compound	symmetry	case	functional	remark	energy of formation [eV]
AsLa6P2Se3	C2/m	neutral helium in an interstitial position (He_{i}), relative to the pure elements, supercell of 36 atoms	r²SCAN	-	1.22
BaPt2Sb2	C2/m	neutral missing antimony atom (VSb) (4-fold site), relative to the pure elements, supercell of 40 atoms	SevenNet-l3i5 (machine-learned potential)	-	1.09
Mg3Zn5O8	R3m	neutral O vacancy (site 3 of 8), 48-atom cell, from the pure elements	optB86b-vdW	doubtful: it includes the strain energy of another functional's geometry	6.55
MoTe8Ti2W	P-6m2	neutral missing tellurium atom (VTe) (site 1 of 4), relative to the pure elements, supercell of 48 atoms	r²SCAN	doubtful: it includes the strain energy of another functional's geometry	0.97
AuMgSc2	P4/mmm	neutral magnesium-on-gold antisite defect (MgAu), relative to the pure elements, supercell of 32 atoms	r²SCAN	-	1.85
Al3GaIn2Sb6	P3m1	neutral gallium self-interstitial (Ga_{i}), relative to the pure elements, supercell of 36 atoms	WC	doubtful: it includes the strain energy of another functional's geometry	1.48
HfK3O9Ta2	P-3m1	neutral carbon in an interstitial position (C_{i}), relative to the pure elements, supercell of 45 atoms	r²SCAN	doubtful	-0.55
CuHf6Zn5	C2/m	neutral missing hafnium atom (VHf) (next to 1 Cu and 7 Zn), relative to the pure elements, supercell of 24 atoms	r²SCAN	-	1.84
InGa4Al2P7	R3m	neutral Ga-on-P antisite (site 4 of 7), 42-atom cell, from the pure elements	PBEsol	doubtful: it relaxed to a cell whose proportions differ from the given one's by over 8%	2.74
Co3CuTaTi	R3m	neutral titanium-on-tantalum antisite defect (TiTa), relative to the pure elements, supercell of 24 atoms	optPBE-vdW	doubtful: it includes the strain energy of another functional's geometry	-0.31
AsPd5V	P4/mmm	neutral missing palladium atom (Va_{Pd}) (12-fold site), relative to the pure elements, supercell of 28 atoms	HSE06	doubtful: it includes the strain energy of another functional's geometry	2.30
GeTi2	P4/nmm	neutral hydrogen in an interstitial position (H_{i}), 24-atom cell, Ti-rich growth conditions	HSE06	doubtful: it includes the strain energy of another functional's geometry	-0.81
Ga3AlP3Sb	Pmm2	neutral Ga vacancy (site 1 of 3), 32-atom cell, from the pure elements	r2SCAN+D4	doubtful	2.64
Al9NbTi2	I4/mmm	neutral niobium-on-titanium antisite defect (NbTi), relative to the pure elements, supercell of 48 atoms	r²SCAN	-	-0.17
ZrTaMo14	Cmmm	neutral Mo vacancy (site 4 of 6), 32-atom cell, from the pure elements	PET-OMAD-S (machine-learned potential)	-	3.04
As3In6P2Sb	C2	neutral indium-on-arsenic antisite defect (InAs) (site 3 of 3), relative to the pure elements, supercell of 36 atoms	PBEsol	-	1.82
As2HfTi2Zr	I4mm	neutral missing hafnium atom (VHf), relative to the pure elements, supercell of 30 atoms	HSE06	doubtful: it includes the strain energy of another functional's geometry	3.22
Rb2ScInBr6	R-3	neutral Rb vacancy, 30-atom cell, from the pure elements	r2SCAN+rVV10	-	4.16
Ga2MgRh2Zn	P-3m1	neutral zinc-on-magnesium antisite defect (ZnMg), relative to the pure elements, supercell of 36 atoms	PBEsol	-	0.65
InPt9Ta2	P4/mmm	neutral missing platinum atom (VPt) (site 2 of 4), relative to the pure elements, supercell of 24 atoms	PBEsol	-	2.03
Rh3Ta4	P6/mmm	neutral oxygen in an interstitial position (O_{i}), 28-atom cell, Ta-rich growth conditions	HSE06	doubtful: it includes the strain energy of another functional's geometry	-2.56
C5MoSi2Ta2	P3m1	neutral tantalum-on-molybdenum antisite defect (TaMo), relative to the pure elements, supercell of 40 atoms	PBEsol	-	-0.89
Zr5Sb3	P63/mcm	neutral Sb interstitial, 48-atom cell, Sb-rich	PBEsol	-	-1.69
Ti2SiN	P63/mmc	neutral Ti vacancy, 32-atom cell, from the pure elements	PBEsol	-	3.38
LiMoS2	P-1	neutral missing sulfur atom (VS) (site 2 of 4), relative to the pure elements, supercell of 32 atoms	PBEsol	-	3.87
In4Mg4Sn	I4/mmm	neutral tin self-interstitial (Sn_{i}), relative to the pure elements, supercell of 27 atoms	PBEsol	-	2.07
Au4In	C2/m	neutral In-on-Au antisite, 30-atom cell, Au-rich	PET-OMat-S (machine-learned potential)	-	0.55
Sb8Te3	C2/m	neutral nitrogen in an interstitial position (N_{i}), 33-atom cell, Sb-rich growth conditions	rev-vdW-DF2	doubtful: it includes the strain energy of another functional's geometry	2.68
lanthanum lutetium oxide	P63/mmc	neutral missing oxygen atom (VO) (4-fold site), relative to the pure elements, supercell of 30 atoms	MACE-MPA-0 (machine-learned potential)	-	4.90
FeGaMn2	Fm-3m	neutral missing gallium atom (VGa), relative to the pure elements, supercell of 32 atoms	PET-OMat-S (machine-learned potential)	-	2.19
Rb2NaP	P63/mmc	neutral P vacancy, 32-atom cell, from the pure elements	LDA	doubtful: it includes the strain energy of another functional's geometry	2.81
B2BaSe6Si	P1	neutral missing selenium atom (VSe) (site 4 of 6), relative to the pure elements, supercell of 30 atoms	MS1	doubtful: it includes the strain energy of another functional's geometry	2.16